First-principles data

Formula & Space group & System & Functional & Remark & Result \\
\hline
Hf$_2$S & P6$_3$/mmc & Y-for-Hf substitution, 1 in every 16 substituted & LDA & - & density of states within about 0.4 eV of the Fermi level 0.434 states/eV per atom \\
W2Mo3S5Se5 & Cm & neutral Se vacancy (site 5 of 5), 30-atom cell, from the pure elements & r2SCAN+D3(BJ) & - & formation energy 2.90 eV \\
Zn$_3$PtSc$_3$Si$_2$ & P31m & neutral Xe interstitial, 27-site supercell, all Δμ = 0 relative to the elemental phases & N12 & doubtful & formation energy 10.39 eV \\
W$_2$TaCN$_2$ & P3m1 & neutral W-site vacancy (next to 6 N), 24-site supercell, all Δμ = 0 relative to the elemental phases & PBEsol & - & formation energy 0.51 eV \\
Cu2HgBr3I & Cm & neutral Br vacancy (site 1 of 2), 35-atom cell, from the pure elements & r2SCAN & - & formation energy 1.68 eV \\
Sn$_2$In$_3$Au$_3$(110) slab & Pmm2 & thickness t = 9.5 Å & EV93 & - & work function 3.75 eV \\
Re3Cl8F & P1 & close pair & r2SCAN+rVV10 & doubtful: the reference from which the result counts may be unsound & interaction energy of the pair (negative for attraction) -0.408 eV \\
VMnSe$_3$ & Pm & neutral Se-site vacancy (next to 3 Mn and 1 V), 30-site supercell, all Δμ = 0 relative to the elemental phases & PET-OMat-S (machine-learned potential) & doubtful: it includes the strain energy of another functional's geometry & formation energy 1.90 eV \\
Sn$_2$NiAuBa(100) slab & P4/nmm & thickness t = 4.7 Å & PBEsol & doubtful & density of states within about 0.2 eV of the Fermi level 0.494 states/eV per atom \\
SnCuSbSe$_3$(100) slab & P2$_1$/m & thickness t = 8.1 Å & PBEsol & - & work function 4.60 eV \\
BiCaO$_3$(010) slab & P2$_1$/c & thickness t = 12.0 Å & r2SCAN & - & electron affinity 3.45 eV \\
trirutile Ta$_2$NiO$_6$ & - & Sn-for-Ta substitution, 1 in every 8 substituted & r2SCAN & - & substitution energy 6.07 eV \\
Y$_5$P$_4$S & I4/m & - & SevenNet-0 (machine-learned potential) & without LO-TO splitting & highest zone-center phonon 293 cm-1 \\
SnRuVTi(110) slab & F$\bar{4}$3m & thickness t = 6.7 Å & vdW-DF-cx & - & density of states within about 0.2 eV of the Fermi level 0.914 states/eV per atom; spin polarisation near the Fermi level 31.50 %; largest spin moment on one atom 2.396 μB \\
Pd$_2$V$_3$ & I4/mmm & Ta-for-vanadium substitution (13-fold site), 1 in every 15 substituted & r2SCAN-L & - & density of states within about 0.4 eV of the Fermi level 0.900 states/eV per atom \\
Bi$_2$Te$_2$Se(001) slab & P2$_1$/m & thickness t = 11.9 Å & HISS & - & ionization potential 4.66 eV \\